Simulation summary

Compound	Space group	Functional	DOS at the Fermi level (SOC included) [per eV per atom]
La2Ir4AuSb3	P-4m2	DFT-r2SCAN	0.36
SrAu2Sn2	C2/m	DFT-r2SCAN	0.39